DFT results

optB88-vdW//rev-vdW-DF2 run on reaction Hf(N(CH3)2)N* → HfN* + N(CH3)2* on Hf/N-terminated HfN(100) (remark: the same calculation in rev-vdW-DF2 missed its lab check; the program warned about an electronic state) finished: Ea from the adsorbed reactant = 0.91 eV
LAK on r²SCAN geometries run on amorphous In-Zn oxide (In:Zn = 2:1), Zn atom (bonded to 5 O; 2.64 Å from the defect) at interstitial H (charge +1; as a hydroxyl; nearest metals Zn at 2.3 Å, In at 2.6 Å, In at 2.6 Å, Zn at 2.6 Å and In at 2.9 Å) (remark: such values missed their lab check; a learned potential made the glass; the sign means little, as η is near 1) finished: C_Q (e²qQ/h) of ⁶⁷Zn = 4.5 MHz
r²SCAN run on Si-site C at the symmetric tilt grain boundary with (103) boundary plane and [010] tilt axis in C11b WSi2, one solute atom per 1.00 nm² (remark: not checked against measurements) finished: change in Griffith work of interfacial separation per solute atom (Rice-Wang, negative if embrittling), solute kept at the site where cleavage finds it = -0.67 eV, change in work of separation per area, solute retained at the site exposed by cleavage = -0.11 J/m2, E(solute at its as-cleaved free-surface site) − E(solute substituted in bulk WSi2) = -2.01 eV
r²SCAN ΔSCF on r²SCAN+rVV10 geometries run on adsorbate-free Ru (0001) facet, O atom (in C8H8O2Ru; bonded to C, and to Ru of the surface; one of 2 alike) of reacted tricarbonyl(1,3-cyclohexadiene)ruthenium (split into C8H8O2Ru (on Ru) and CO (on Ru)), coverage 0.99 per nm² (remark: not checked against measurements; other products may be lower) finished: core-level O 1s binding-energy shift (relative to O bonded to C in gaseous Ru(chd)(CO)3, after adding the adsorbate-free surface's work function) = -3.43 eV, initial-state part of the O 1s shift (relative to O bonded to C in gaseous Ru(chd)(CO)3, after adding the adsorbate-free surface's work function) = -0.37 eV, final-state (screening) part of the O 1s shift (relative to O bonded to C in gaseous Ru(chd)(CO)3, after adding the adsorbate-free surface's work function) = -3.06 eV
ωB97M-V/C-PCM//B3LYP-D4 run on wet-etch step in which aqueous HF2⁻ breaks the Si-H bond in silicon native oxide (modeled as the cluster Si(OSiH3)(SiH3)2-H), 3 further explicit waters, etchant at 1 mol/L, associative path (remark: this method missed its lab check; the change with temperature is unreliable; rough, as its top isn't a saddle) finished: log10 of the Eyring rate constant per bond (s⁻¹) at 80 °C and 1 M etchant = -2.2
LAK + Landauer transport run on P solutes at the symmetric Σ11 (113)[1-10] tilt boundary in fcc Rh, interstitial, 8.35 solute atoms per nm² (remark: the same calculation in r2SCAN missed its lab check on pure metals' clean boundaries; the solute changed the boundary's structure; may not be converged) finished: ΔRA relative to the clean boundary = 0.326 fΩ m², RA product = 0.512 fΩ m², ⟨R⟩, average electron reflection probability = 54.9 %, area-normalized Landauer conductance = 1.073 ×10¹⁵ S/m²
r²SCAN on HSE06 geometries run on gallium(III) nitride (GaN), V_{Ga}-O_{N} complex, charge 0, spin 1, about Cs symmetry, nucleus: O with 3 Ga at 1.90 to 1.91 Å, part of the defect, 3.61 Å from the atom with the most spin (remark: the ground state is unsure; in a test radical the isotropic part was over 25% off the all-electron value) finished: isotropic hyperfine interaction with the oxygen-17 nucleus = 0.77 MHz, ¹⁷O anisotropic HFCC A_aniso (A∥ = A_iso + 2A_aniso) = -0.26 MHz
r²SCAN+rVV10 run on single Na atom on suspended 1H-MoS2 monolayer with three S-column vacancies surrounding a single ring (remark: this method missed its lab check) finished: E_bind at the most favourable binding site, free-atom reference, positive when bound = 2.97 eV, transition-state energy for penetration relative to the free atom = 1.21 eV, energy at the most stable site relative to bulk Na = -1.84 eV, energy relative to bulk Na at the transition state for passing through = 2.35 eV, energy at the most stable site relative to an adatom on the pristine sheet = -1.47 eV, transition-state energy for passing through the sheet, relative to an adatom on the pristine sheet = 2.71 eV
r²SCAN ΔSCF on r²SCAN+rVV10 geometries run on adsorbate-free Mo (110) facet, C atom (bonded to H and 2 C, and to 2 Mo of the surface) of intact adsorbed aniline, coverage 0.89 per nm² (remark: its lab check passed, but had no case like this) finished: BE(C 1s) relative to the Fermi edge with single-line experimental calibration = 284.60 eV
r²SCAN+rVV10 run on free-standing HfO2 slab (parent phase: polar orthorhombic Pca21, orientation: (011), cation layers: 8), polar axis c, with 4 H2O taken up on each face and 1 × (H⁺ taken off on the positive face and H⁺ added on the negative face) per 37 Å² cell (remark: not checked against measurements) finished: mean Bader charge of H2O bound to no cations (at the polarization's positive face) = 0.00 e, ⟨d(M–H2O)⟩ for H2O bound to 1 cation on the P+ face = 2.15 Å, ⟨q_Bader⟩ for H2O coordinated by 1 cation on the positive polar face = 0.01 e
ωB97M-V//ωB97X-D3(BJ) run on gaseous P(NH2)⁻, anion of: amidophosphorus finished: ground state multiplicity M = 2
RPBE on rescaled r²SCAN geometries run on cobalt monosilicide (CoSi) (P2_13), free-standing (111) nanofilm (thickness 0.76 nm), 12 atomic layers, unlike faces with the top one Co-terminated and cut 0.71 Å above the next Si layer, 300 K, current along [1-21] (remark: not checked against measurements; functionals differ widely on its moments) finished: ballistic conductance per unit width at E − EF = -0.2 eV = 1.83 G₀/nm, ballistic conductance per unit width at E − EF = -0.1 eV = 2.41 G₀/nm, ballistic conductance per unit width at E − EF = +0.1 eV = 3.07 G₀/nm, ballistic conductance per unit width at E − EF = +0.2 eV = 2.07 G₀/nm
PBEsol + dilute-defect thermodynamics run on PtAl (P213), Al vacancy (remark: the same calculation in r2SCAN missed its lab check on diffusion in compounds) finished: E_f^eff (300 °C, stoichiometric) = 1.83 eV, apparent activation energy of defect formation at 300 °C for a 0.2 at.% Al excess = 2.97 eV, apparent activation energy of defect formation at 300 °C for a 0.2 at.% Pt excess = 1.05 eV
HSE06-D3//r²SCAN+rVV10 run on NH3/TiO2-terminated tetragonal SrTiO3(001) (clean), coverage 0.83 per nm², intact (remark: the real surface's reconstruction is left out) finished: E_ads (negative for stable adsorption) = -1.25 eV
ωB97X-D3(BJ) run on gaseous HNO, name: nitroxyl finished: zero point energy (ZPE) = 0.389 eV
rev-vdW-DF2 run on the reaction Al(hfac)(CH3)* → Al(CH3)* + hfac* on Al-terminated θ-CuAl2(001), hfac: hexafluoroacetylacetonate (remark: this method missed its lab check; the saddle has no imaginary mode on a rigid slab; the barrier may be too low, as DFT didn't follow the whole path) finished: Ea from the adsorbed reactant = 1.50 eV
harmonic transition-state theory on r²SCAN+rVV10//rev-vdW-DF2 run on SiHI2* → SiI2* + H* on the Si-terminated (10-11) surface of hexagonal MoSi2 (remark: the same calculation in rev-vdW-DF2 missed its lab check on barriers; the surface itself rearranges; the saddle has no imaginary mode on a rigid slab; the barrier may be too low, as DFT didn't follow the whole path) finished: log10 kb (s⁻¹ per site, unit coverages) at 300 °C = 6.1
HSE06 run on F on O's site in amorphous In-Ga-Zn oxide (In:Ga:Zn = 2:1:1), at an O site originally bonded to Ga at 1.86 Å, Ga at 1.90 Å, In at 2.05 Å, Fermi level at the conduction band minimum, against ½F2 and ½O2 (remark: a learned potential made the glass; not checked against measurements; one site in one model) finished: energy of formation for charge state +1 = -0.96 eV
HISS run on interstitial-type H defect near the boundary of non-crystalline Al2O3 on non-crystalline InGa3Zn2O8, 5.5 Å into the amorphous InGa3Zn2O8 from interface 2, bonded to 1 O at charge +1, bonded to 2 Ga at charge -1 (remark: one site in one model; the same calculation in HSE06 missed its lab check) finished: U_eff = E(q+1) + E(q−1) − 2E(q) at q = 0 = -4.17 eV
r²SCAN+rVV10 run on Ru/o-Hf0.5Zr0.5O2/Ru stack in short circuit ((111)-oriented Pca2_1 film, (0001)-oriented metal), 6 cation planes thick, ordered alloy, at +2% biaxial strain, hcp Ru strained to fit the film, abrupt single-domain model, polarization counted from cubic fluorite (remark: not checked against measurements) finished: zero-field Pz of the mid-film structure (cubic fluorite reference) = 30.8 μC/cm², D at the film center = 31.4 μC/cm², relative change in out-of-plane lattice spacing from bulk to film center at the same in-plane lattice = 0.1 %, avg. out-of-plane polar cation–anion offset (bulk) = 0.15 Å
r²SCAN+rVV10 run on tetragonal (P42/nmc) phase of Hf0.5Zr0.5O2 doped with Sc on 6.25% of cation sites, with 1.56% of the O sites vacant for charge compensation, clamped to the polar phase's (001) plane at -2% biaxial strain, in its own lowest orientation, one quasi-random Hf15Zr15Sc2O63 cell finished: mean Z* of Sc = 3.98 e, mean Z* of Hf = 5.31 e, mean Z* of Zr = 5.42 e, mean Z* of O = -2.68 e
PBE0-D3(BJ)//ωB97X-D3(BJ) run on gas-phase dissociative ionization e⁻ + BMe2(OiPr) → BMe(OiPr) + CH3⁺ + 2 e⁻ (remark: not checked against measurements) finished: reaction threshold energy from thermochemistry at 0 K = 14.21 eV
B2GP-PLYP-D3(BJ)//ωB97X-D3(BJ) run on gas-phase dissociative ionization e⁻ + TeMe(SH) → TeMe⁺ + SH + 2 e⁻ (remark: not checked against measurements) finished: reaction threshold energy from thermochemistry at 0 K = 10.46 eV
B2GP-PLYP-D3(BJ)//ωB97X-D3(BJ) run on gas-phase dissociative ionization e⁻ + AlMe(OtBu) → AlMe⁺ + OtBu + 2 e⁻ (remark: not checked against measurements) finished: reaction threshold energy from thermochemistry at 0 K = 11.21 eV